OH-terminated α-cristobalite SiO$_{2}$(101) bearing 4.9 single Si–OH groups per square nanometer, Si atom (in Cl2Si; bonded to 2 Cl, and to 2 O of the surface) of the adsorbed product of the step O-H* + O-SiCl3* → (O)2SiCl2* + HCl (earlier: SiCl4 binds at O-H and loses Cl as HCl), coverage = 0.61/nm2 | HSE06 ΔSCF on r2SCAN+rVV10 geometries (remark: not checked against measurements; the product may have lower forms) | E$_{B}$(Si 2p3/2) − E$_{B}$(Si 2p3/2 of Si bonded to 4 Cl in gas-phase SiCl$_{4}$): -0.56 eV
pristine rhodium (111) substrate, Si atom (in a molecule with no bond to the surface; bonded to 3 H and N) of intact adsorbed SiH3(NiPr2), coverage = 1.01/nm2 | RPBE ΔSCF on r2SCAN+rVV10 geometries (remark: not checked against measurements; at best metastable, as a reacted form is lower; the hole is probably overscreened in this small cell; a charge-transfer final state, so the main line may lie higher) | vacuum-referenced Si 2p3/2 BE shift (adsorbate-free substrate's work function added) from the gas-phase SiH$_{3}$(NiPr$_{2}$) value for Si with bonds to 3 H and N: -0.33 eV
TiN(100) (clean surface), Si atom (in H6NSi2; bonded to 3 H and N; one of 2 alike) of the adsorbed product of the step SiH3(NSi2H6) → SiH3* + NSi2H6*, coverage = 0.86/nm2 | r2SCAN ΔSCF on r2SCAN+rVV10 geometries (remark: not checked against measurements; the program warned about the relaxation's electronic state; the product may have lower forms) | vacuum-referenced Si 2p3/2 BE shift (adsorbate-free substrate's work function added) from the gas-phase SiH$_{3}$(NSi$_{2}$H$_{6}$) value for Si with bonds to 3 H and N: -2.70 eV | initial-state part of the Si 2p3/2 shift (relative to Si bonded to 3 H and N in gaseous SiH3(NSi2H6), after adding the adsorbate-free surface's work function): -0.54 eV | final-state (screening) part of the Si 2p3/2 shift (relative to Si bonded to 3 H and N in gaseous SiH3(NSi2H6), after adding the adsorbate-free surface's work function): -2.16 eV
bare α-Al2O3(0001), Si atom (in Cl2Si; bonded to 2 Cl, and to 3 O of the surface) of the adsorbed product of the step SiCl3* → SiCl2* + Cl* (earlier: Si2Cl6 dissociates at its bond to SiCl3; SiCl3 = trichlorosilyl), coverage 0.73 per nm² | r2SCAN ΔSCF on r2SCAN+rVV10 geometries (remark: not checked against measurements; the product may have lower forms; less sure, as electrons probably drifted into a level that the hole pulls down) | Si 2p3/2 BE shift (reference: Si attached to Si and 3 Cl in Si$_{2}$Cl$_{6}$ vapor): -0.28 eV | Si 2p3/2 BE shift due to final-state effects (ref. Si bound to 3 Cl and Si in Si$_{2}$Cl$_{6}$ vapour): -0.81 eV